DFT results

r²SCAN+U gives Cl6 Li1 Mn1 W1 (R3) (remark: the magnetic order is undecided) a maximum local magnetic moment of 4.49 μ_B, a saturation magnetization of 0.11 T and an energy gain of the FM state over the most stable alternative spin configuration of -5 meV per magnetic atom.
r²SCAN+rVV10 predicts that As1 Cl2 Gd2 (P-3m1) has a maximum local magnetic moment of 7.04 μ_B, a saturation magnetization of 0.00 T, an absolute DOS spin polarization at EF of 0.0 % and an energy gain of the FM state over the most stable alternative spin configuration of -11 meV per magnetic atom.
DFT (r2SCAN) predicts that Ca1 Gd1 In2 (P4/mmm) has a maximum local magnetic moment of 7.35 μ_B, a saturation magnetization of 0.00 T, an absolute DOS spin polarization at EF of 0.0 % and an energy gain of the FM state over the most stable alternative spin configuration of -46 meV per magnetic atom.
DFT (r2SCAN) predicts that TlCr3Se5 (C2/m) has a maximum local magnetic moment of 2.94 μ_B, a saturation magnetization of 0.52 T and an energy gain of the FM state over the most stable alternative spin configuration of 2 meV per magnetic atom.
r²SCAN+rVV10 predicts that Bi2 Eu1 Hg1 (I4/mmm) has a maximum local magnetic moment of 6.87 μ_B, a saturation magnetization of 0.00 T, an absolute DOS spin polarization at EF of 0.0 % and an energy gain of the FM state over the most stable alternative spin configuration of -17 meV per magnetic atom.
DFT (PBE) gives Cl4 Cu1 Mn1 (I-4) a maximum local magnetic moment of 3.56 μ_B, a saturation magnetization of 0.25 T and an energy gain of the FM state over the most stable alternative spin configuration of 6 meV per magnetic atom.
DFT (r2SCAN) predicts that Fe1 Sb2 Zr6 (P-62m) has a maximum local magnetic moment of 2.03 μ_B, a saturation magnetization of 0.00 T, an absolute DOS spin polarization at EF of 0.0 % and an energy gain of the FM state over the most stable alternative spin configuration of -5 meV per magnetic atom.
r²SCAN+U+rVV10 predicts that Cr1 F2 (Pna2₁) has a maximum local magnetic moment of 3.11 μ_B, a saturation magnetization of 1.24 T and an energy gain of the FM state over the most stable alternative spin configuration of 2 meV per magnetic atom. Measurements on Cr1 F2 (P21/c) find an ordered moment of 3.96 μB (for Cr, 4.2 K).
r²SCAN+U gives Al1 Au2 Cr1 O4 (R-3m) a maximum local magnetic moment of 2.42 μ_B, a saturation magnetization of 0.00 T and an energy gain of the FM state over the most stable alternative spin configuration of -9 meV per magnetic atom.
r²SCAN+U+rVV10 gives Br5 H1 Tl2 V2 (Cm) a maximum local magnetic moment of 1.95 μ_B, a saturation magnetization of 0.00 T and an energy gain of the FM state over the most stable alternative spin configuration of -134 meV per magnetic atom.
r²SCAN+U+rVV10 predicts that F5 Mn1 Na2 (P-1) (remark: the magnetic order is undecided) has a maximum local magnetic moment of 3.28 μ_B, a saturation magnetization of 0.42 T and an energy gain of the FM state over the most stable alternative spin configuration of 0.0 meV per magnetic atom.
DFT (r2SCAN) predicts that CsNi(CN)2Cl (I4/mmm) has a maximum local magnetic moment of 1.62 μ_B, a saturation magnetization of 0.00 T and an energy gain of the FM state over the most stable alternative spin configuration of -2 meV per magnetic atom.
DFT (r2SCAN) predicts that Fe3 O5 Rb1 (R32) has a maximum local magnetic moment of 3.82 μ_B, a saturation magnetization of 0.00 T and an energy gain of the FM state over the most stable alternative spin configuration of -372 meV per magnetic atom.
DFT (r2SCAN) gives Cu4 Li4 O5 (I4mm) (remark: the magnetic order is undecided) a maximum local magnetic moment of 0.46 μ_B, a saturation magnetization of 0.17 T, an absolute DOS spin polarization at EF of 100 % and an energy gain of the FM state over the most stable alternative spin configuration of 3 meV per magnetic atom.
DFT (r2SCAN) gives Cs1 F6 Fe1 (R-3) a maximum local magnetic moment of 2.31 μ_B, a saturation magnetization of 0.00 T and an energy gain of the FM state over the most stable alternative spin configuration of -1 meV per magnetic atom.
r²SCAN+U gives NaMnAsO4 (R-3) a maximum local magnetic moment of 4.22 μ_B, a saturation magnetization of 0.00 T and an energy gain of the FM state over the most stable alternative spin configuration of -54 meV per magnetic atom.